ωB97X run on tetragonal ordered ThNI0.75Br0.25 [I4mm, no. 107] finished: calculated band gap = 8.73 eV
HSE run on hexagonal CuAg [P-6m2, no. 187], in the PtAg lattice finished: calculated band gap = 0.00 eV
rev-vdW-DF2 run on rhombohedral BaPdInSn [R3m, no. 160] finished: calculated band gap = 0.00 eV
GGA-PBEsol run on rhombohedral MgLa2SiO6 [R-3, no. 148] finished: calculated band gap = 4.00 eV
HSE run on triclinic AuGaTe2 [P1, no. 1] (remark: doubtful: it relaxed to a cell whose proportions differ from the given one's by over 8%) finished: calculated band gap = 1.28 eV
HSE run on monoclinic Ba2Sb2S5 [P2_1/c, no. 14] finished: calculated band gap = 2.07 eV
PBEsol+SOC run on tetragonal LaScCu2O2Te2 [P4mm, no. 99] finished: calculated band gap = 0.16 eV
LAK run on SbAsV2O8 [P2] finished: calculated band gap = 2.62 eV
DD-r2SCANH run on hexagonal CdZn2O3 [P6_3mc, no. 186], in the MgZn2O3 lattice finished: calculated band gap = 2.11 eV
GGA-PBEsol run on trigonal YIn6GaN8 [P3m1, no. 156] finished: calculated band gap = 0.19 eV
LDA run on hexagonal RbYO2 [P6_3/mmc, no. 194], in the CsYO2 lattice finished: calculated band gap = 2.97 eV
HSE run on Sr3ZnGe3Si2 [P-62m] finished: calculated band gap = 0.00 eV
optB88-vdW run on K3Zn2F7 [I4/mmm] finished: calculated band gap = 4.47 eV
HSE run on antiperovskite Ca3SnO [Pm-3m, no. 221] finished: calculated band gap = 0.38 eV
LDA run on orthorhombic HgSnSe [Cmme, no. 67], -2% (001) biaxial strain finished: calculated band gap = 0.00 eV
revTPSS run on orthorhombic TaB [Cmcm, no. 63], under +3% shear between [100] and [010] finished: calculated band gap = 0.00 eV [expt.: unstrained TaB (Cmcm): band gap 0 eV (a metal, no gap)]